When the 99Ru nuclear gamma resonance (NGR) spectrum of Ca₂RuIrO₆ [C2/m] is calculated with r2SCAN meta-GGA, the isomer shift against Ru metal (Ru) is -0.22 mm/s, the quadrupole coupling (Ru) is 0.91 mm/s, the field gradient Vzz (Ru) is 11.7 ×10²¹ V/m² and the field gradient's asymmetry (Ru) is 0.24.

We ran r2SCAN meta-GGA on the 99Ru nuclear gamma resonance (NGR) spectrum of La₄RuCu [C2/c] and found that its isomer shift against Ru metal (Ru) is 0.21 mm/s, its quadrupole coupling (Ru) is -1.80 mm/s, its field gradient Vzz (Ru) is -23.2 ×10²¹ V/m² and its field gradient's asymmetry (Ru) is 0.30.

When the 99Ru Mössbauer spectrum of PrRuSi [P4/nmm] is calculated with r2SCAN meta-GGA, the isomer shift against Ru metal (Ru) is -0.26 mm/s, the quadrupole coupling (Ru) is 0.41 mm/s, the field gradient Vzz (Ru) is 5.23 ×10²¹ V/m² and the field gradient's asymmetry (Ru) is 0.00.

When the 99Ru nuclear gamma resonance (NGR) spectrum of Ru(HF₂)F₃ [C2/c] is calculated with r2SCAN+rVV10, the isomer shift against Ru metal (Ru) is -0.39 mm/s, the quadrupole coupling (Ru) is 0.25 mm/s, the field gradient Vzz (Ru) is 3.21 ×10²¹ V/m² and the field gradient's asymmetry (Ru) is 0.91.

When the 99Ru nuclear gamma resonance (NGR) spectrum of VMnRuZn [F-43m] is calculated with r2SCAN meta-GGA, the isomer shift against Ru metal (Ru) is -0.20 mm/s and the quadrupole coupling (Ru) is 0.00 mm/s.

When the 99Ru nuclear gamma resonance (NGR) spectrum of V₂RuIr [P2₁/m] is calculated with r2SCAN meta-GGA, the isomer shift against Ru metal (Ru) is 0.06 mm/s, the quadrupole coupling (Ru) is 0.25 mm/s, the field gradient Vzz (Ru) is 3.19 ×10²¹ V/m² and the field gradient's asymmetry (Ru) is 0.58.

We ran r2SCAN meta-GGA on the 99Ru nuclear gamma resonance (NGR) spectrum of SrRuPdAs₂ [I-4m2] and found that its isomer shift against Ru metal (Ru) is -0.57 mm/s, its quadrupole coupling (Ru) is -0.15 mm/s, its field gradient Vzz (Ru) is -1.99 ×10²¹ V/m² and its field gradient's asymmetry (Ru) is 0.00.

We ran r2SCAN meta-GGA on the 99Ru nuclear gamma resonance (NGR) spectrum of Ru₂VGa [P4/mmm] and found that its isomer shift against Ru metal (Ru) is -0.23 mm/s, its quadrupole coupling (Ru) is -0.29 mm/s, its field gradient Vzz (Ru) is -3.70 ×10²¹ V/m² and its field gradient's asymmetry (Ru) is 0.00.

When the 99Ru Mössbauer spectrum of RuRh2Pt [I-4m2] is calculated with r2SCAN meta-GGA, the isomer shift against Ru metal (Ru) is -0.20 mm/s, the quadrupole coupling (Ru) is -0.03 mm/s, the field gradient Vzz (Ru) is -0.43 ×10²¹ V/m² and the field gradient's asymmetry (Ru) is 0.00.

When the 99Ru nuclear gamma resonance (NGR) spectrum of ScTi₂Ru [Immm] is calculated with r2SCAN meta-GGA, the isomer shift against Ru metal (Ru) is 0.14 mm/s, the quadrupole coupling (Ru) is 0.51 mm/s, the field gradient Vzz (Ru) is 6.52 ×10²¹ V/m² and the field gradient's asymmetry (Ru) is 0.17.

We ran r2SCAN meta-GGA on the 99Ru nuclear gamma resonance (NGR) spectrum of Ti₂CrRu [P4/mmm] and found that its isomer shift against Ru metal (Ru) is 0.10 mm/s, its quadrupole coupling (Ru) is 0.09 mm/s, its field gradient Vzz (Ru) is 1.15 ×10²¹ V/m² and its field gradient's asymmetry (Ru) is 0.00.

We ran r2SCAN meta-GGA on the 99Ru nuclear gamma resonance (NGR) spectrum of SrRu₂O₆ [P6₃/mcm] and found that its isomer shift against Ru metal (Ru) is 0.05 mm/s, its quadrupole coupling (Ru) is 0.37 mm/s, its field gradient Vzz (Ru) is 4.84 ×10²¹ V/m² and its field gradient's asymmetry (Ru) is 0.00.

When the 99Ru Mössbauer spectrum of RuRh5 [P4/mmm] is calculated with r2SCAN meta-GGA, the isomer shift against Ru metal (Ru) is -0.02 mm/s, the quadrupole coupling (Ru) is -0.07 mm/s, the field gradient Vzz (Ru) is -0.94 ×10²¹ V/m² and the field gradient's asymmetry (Ru) is 0.00.

When the 99Ru Mössbauer spectrum of La2Mg16Ru [R3m] is calculated with r2SCAN meta-GGA, the isomer shift against Ru metal (Ru) is -0.59 mm/s, the quadrupole coupling (Ru) is 1.27 mm/s, the field gradient Vzz (Ru) is 16.4 ×10²¹ V/m² and the field gradient's asymmetry (Ru) is 0.00.

We ran r2SCAN meta-GGA on the 99Ru nuclear gamma resonance (NGR) spectrum of NbRuPtCu [Pmmm] and found that its isomer shift against Ru metal (Ru) is -0.22 mm/s, its quadrupole coupling (Ru) is -0.51 mm/s, its field gradient Vzz (Ru) is -6.64 ×10²¹ V/m² and its field gradient's asymmetry (Ru) is 0.75.

When the 99Ru nuclear gamma resonance (NGR) spectrum of Y₅RuPt₂ [Pbam] is calculated with r2SCAN meta-GGA, the isomer shift against Ru metal (Ru) is 0.42 mm/s, the quadrupole coupling (Ru) is -0.89 mm/s, the field gradient Vzz (Ru) is -11.5 ×10²¹ V/m² and the field gradient's asymmetry (Ru) is 0.12.

We ran r2SCAN meta-GGA on the 99Ru Mössbauer spectrum of Ti2NbRu [P4/mmm] and found that its isomer shift against Ru metal (Ru) is 0.05 mm/s, its quadrupole coupling (Ru) is -0.07 mm/s, its field gradient Vzz (Ru) is -0.96 ×10²¹ V/m² and its field gradient's asymmetry (Ru) is 0.00.

When the 99Ru Mössbauer spectrum of RuAuZn [P4/nmm] is calculated with r2SCAN meta-GGA, the isomer shift against Ru metal (Ru) is -0.13 mm/s, the quadrupole coupling (Ru) is -0.05 mm/s, the field gradient Vzz (Ru) is -0.68 ×10²¹ V/m² and the field gradient's asymmetry (Ru) is 0.00.

When the 99Ru nuclear gamma resonance (NGR) spectrum of LaRuCu [Imma] is calculated with r2SCAN meta-GGA, the isomer shift against Ru metal (Ru) is -0.05 mm/s, the quadrupole coupling (Ru) is -0.41 mm/s, the field gradient Vzz (Ru) is -5.32 ×10²¹ V/m² and the field gradient's asymmetry (Ru) is 0.37.

When the 99Ru nuclear gamma resonance (NGR) spectrum of NbRuPd [C2/m] is calculated with r2SCAN meta-GGA, the isomer shift against Ru metal (Ru) is -0.06 mm/s, the quadrupole coupling (Ru) is 0.69 mm/s, the field gradient Vzz (Ru) is 8.89 ×10²¹ V/m² and the field gradient's asymmetry (Ru) is 0.05.

We ran r2SCAN meta-GGA on the 99Ru nuclear gamma resonance (NGR) spectrum of Ru₄InSb₁₂ [Im-3] and found that its isomer shift against Ru metal (Ru) is -0.50 mm/s, its quadrupole coupling (Ru) is 0.41 mm/s, its field gradient Vzz (Ru) is 5.24 ×10²¹ V/m² and its field gradient's asymmetry (Ru) is 0.00.

We ran r2SCAN meta-GGA on the 99Ru nuclear gamma resonance (NGR) spectrum of Y₂RuAuAl₄ [Amm2] and found that its isomer shift against Ru metal (Ru) is -0.17 mm/s, its quadrupole coupling (Ru) is -0.08 mm/s, its field gradient Vzz (Ru) is -1.02 ×10²¹ V/m² and its field gradient's asymmetry (Ru) is 0.41.

When the 99Ru Mössbauer spectrum of HfCoRuGa [F-43m] is calculated with r2SCAN meta-GGA, the isomer shift against Ru metal (Ru) is -0.35 mm/s and the quadrupole coupling (Ru) is 0.00 mm/s.

When the 99Ru nuclear gamma resonance (NGR) spectrum of Cs₂RuO₄ [Pnma] is calculated with r2SCAN meta-GGA, the isomer shift against Ru metal (Ru) is 0.45 mm/s, the quadrupole coupling (Ru) is 0.07 mm/s, the field gradient Vzz (Ru) is 0.88 ×10²¹ V/m² and the field gradient's asymmetry (Ru) is 0.12.